Simulation summary

r2SCAN+rVV10 run on Cl₂ on hydroxylated hexagonal La₂O₃(0001) at 10.0 OH nm⁻², molecularly adsorbed at 0.83 per nm² (remark: one of several forms of this termination; the surface is metastable, as it has a lower form; at best metastable, as a reacted form is lower in r2SCAN+rVV10; a bond of the surface opens) finished: q_ads (Bader, net) = -0.38 e, E_vac(after adsorption) − E_vac(before adsorption) = 1.02 eV
r2SCAN+rVV10 run on NO on an otherwise clean Rh(111) surface, molecularly adsorbed at 1.01 per nm² finished: q_ads (Bader, net) = -0.51 e, work function change upon adsorption = 0.23 eV, unsigned net spin moment of the adsorbate by Hirshfeld population analysis = 0.00 μB
rev-vdW-DF2 run on H adatom on Si-terminated C54-TiSi₂(111) with 18.4 preadsorbed Si atoms per nm², 1.36 nm² surface supercell (remark: the surface itself rearranges; the layer rearranges into a lower form than its reference; an adsorbed state may be short-lived; the layer is metastable) finished: total net Bader charge summed over the adsorbate atoms = -0.62 e, adsorption-induced work function change = 0.18 eV, harmonic ν_max of the adsorbate = 2035 1/cm
rev-vdW-DF2 run on Cu(111) with adsorbed CFCO finished: total net Bader charge summed over the adsorbate atoms = -0.82 e, change in work function due to adsorption of one adsorbate per 0.9 nm² = 0.60 eV, harmonic ν_max of the adsorbate = 1577 1/cm
r2SCAN+rVV10 run on SiH(NMe2)3 adsorbed on Ir(111), with a quarter layer of O in fcc hollows (2×2), molecularly adsorbed at 0.98 per nm² (remark: at best metastable, as a reacted form is lower in r2SCAN+rVV10) finished: q_ads (Bader, net) = 0.41 e, work function change upon adsorption = -1.71 eV
r2SCAN+rVV10 run on tBuNH2 adsorbed on Ru(0001), with a quarter layer of O in hcp hollows (2×2), molecularly adsorbed at 0.99 per nm² finished: q_ads (Bader, net) = 0.16 e, work function change upon adsorption = -1.09 eV
r2SCAN+rVV10 run on HCOOH adsorbate on the (0001) surface of α-quartz SiO₂ with a geminal silanol coverage of 9.7 per nm², molecularly adsorbed at 0.70 per nm² finished: q_ads (Bader, net) = 0.00 e, E_vac(after adsorption) − E_vac(before adsorption) = -0.53 eV
r2SCAN+rVV10 run on Si₂Cl₆ on the clean bixbyite Y₂O₃(111) surface, molecularly adsorbed at 0.52 per nm² (remark: at best metastable, as a reacted form is lower in r2SCAN+rVV10) finished: q_ads (Bader, net) = -0.09 e, E_vac(after adsorption) − E_vac(before adsorption) = 0.60 eV